Simulation summary

Task: estimate the HSE06, as a correction to r2SCAN result for a (001)-oriented surface of CsLaTh2O6 in P21/m.
Answer: ionisation energy (IE) of the most stable crystal face calculated with HSE06 2.75 eV and depth of the HSE06 conduction band minimum below the vacuum level -1.70 eV

Task: estimate the HSE06, as a correction to r2SCAN result for a (100)-oriented surface of RbNb3O7(O2) in C2/m.
Answer: ionisation energy (IE) of the most stable crystal face calculated with HSE06 5.61 eV and depth of the HSE06 conduction band minimum below the vacuum level 1.99 eV

Q: What does HSE06, with the vacuum from r2SCAN give for a (001)-oriented surface of Sr3Zr2O7 in I4/mmm?
A: The ionisation energy (IE) of the most stable crystal face calculated with HSE06 is 5.16 eV and the depth of the HSE06 conduction band minimum below the vacuum level is 0.41 eV.

Task: estimate the HSE06, as a correction to r2SCAN+rVV10 result for a (010)-oriented surface of TlBO3 in C2/c (remark: about 0.6 eV less on a face of like energy; the crystal distorts in a learned potential).
Answer: ionisation energy (IE) of the most stable crystal face calculated with HSE06 8.05 eV and depth of the HSE06 conduction band minimum below the vacuum level 5.48 eV

Task: estimate the HSE06, as a correction to r2SCAN result for the (001) surface of Ba2HfO4 in I4/mmm.
Answer: ionisation energy (IE) of the most stable crystal face calculated with HSE06 4.51 eV and depth of the HSE06 conduction band minimum below the vacuum level -0.34 eV

Q: What does HSE06, as a correction to r2SCAN+rVV10 give for a (110)-oriented surface of LiCd2AlTe4 in Pmn21?
A: The ionisation energy (IE) of the most stable crystal face calculated with HSE06 is 5.88 eV and the depth of the HSE06 conduction band minimum below the vacuum level is 3.40 eV.

Task: estimate the HSE06, as a correction to r2SCAN+rVV10 result for a (001)-oriented surface of HgZn15Ga2Al2S16Cl12 in P-4.
Answer: ionisation energy (IE) of the most stable crystal face calculated with HSE06 9.04 eV and depth of the HSE06 conduction band minimum below the vacuum level 6.19 eV

Q: What does HSE06, as a correction to r2SCAN+rVV10 give for a (10-10)-oriented surface of beta-CuCl (remark: a learned potential puts a cut that couldn't be used 0.13 J/m² lower)?
A: The ionisation energy (IE) of the most stable crystal face calculated with HSE06 is 6.32 eV and the depth of the HSE06 conduction band minimum below the vacuum level is 3.83 eV.

Q: What does HSE06, as a correction to r2SCAN+rVV10 give for the (110) surface of YScRh2Te2 in I-42d (remark: about 0.3 eV more on a face of like energy)?
A: The ionisation energy (IE) of the most stable crystal face calculated with HSE06 is 3.50 eV and the depth of the HSE06 conduction band minimum below the vacuum level is 2.48 eV.

Task: estimate the HSE06, as a correction to r2SCAN+rVV10 result for the (010) surface of LaAcGaN3 in C2/c (remark: about 1.3 eV more on a face of like energy).
Answer: ionisation energy (IE) of the most stable crystal face calculated with HSE06 2.52 eV and depth of the HSE06 conduction band minimum below the vacuum level -0.15 eV

Q: What does HSE06, with the vacuum from r2SCAN give for a (100)-oriented surface of Ba2ZnO2F2 in Cmce?
A: The ionisation energy (IE) of the most stable crystal face calculated with HSE06 is 3.01 eV and the depth of the HSE06 conduction band minimum below the vacuum level is -0.06 eV.

Q: What does HSE06, as a correction to r2SCAN+rVV10 give for a (100)-oriented surface of InPSe2S2 in C2 (remark: about 0.4 eV more on a face of like energy)?
A: The ionisation energy (IE) of the most stable crystal face calculated with HSE06 is 6.67 eV and the depth of the HSE06 conduction band minimum below the vacuum level is 3.98 eV.

Task: estimate the HSE06, as a correction to r2SCAN+rVV10 result for a (001)-oriented surface of HgZnGeS4 in I-4 (remark: about 1.3 eV more on a face of like energy).
Answer: ionisation energy (IE) of the most stable crystal face calculated with HSE06 6.59 eV and depth of the HSE06 conduction band minimum below the vacuum level 4.00 eV